Computed values

With r2SCAN+rVV10, we obtain for Bi2CoTe5 in P1 a ΔHf of -0.20 eV per atom.
Calculations on strontium dioxide in I4/mmm, tetragonal with r²SCAN yield a modulus of rigidity (G) of 49 GPa and a Young's modulus of elasticity of 124 GPa.
With r²SCAN, we obtain for BaZr₄Si₂ in P4/mmm, tetragonal a maximum magnetic moment on an individual atom of 0.43 μB, a Js of 0.00 T, a spin polarization ratio at the Fermi energy (absolute value) of 0.00 % and a lowest energy among non-FM spin configurations, referenced to FM of -108 meV per magnetic atom.
Calculations on TlNi₂Te₂ in I4/mmm, tetragonal with r²SCAN yield a theoretical Eg of 0.00 eV.
Calculations on NbVO5 in Pnma with r²SCAN yield a density of 3.22 g/cm^3, an energy relative to the most stable decomposition products of -35 meV per atom and an E_coh per atom of 6.33 eV per atom.
With r2SCAN+rVV10, we obtain for GeSeS3 in I-42m a volume of 27.2 Å³ per atom.
Calculations on Cs₃MnCl₅ in I4/mcm, tetragonal with r2SCAN+U+rVV10 (remark: the magnetic order is undecided) yield a maximum magnetic moment on an individual atom of 4.30 μB, a Js of 0.00 T and a lowest energy among non-FM spin configurations, referenced to FM of 0.0 meV per magnetic atom.
Calculations on ThCo3 in Cmcm with r²SCAN yield a net magnetization of 0.00 Bohr magnetons per atom.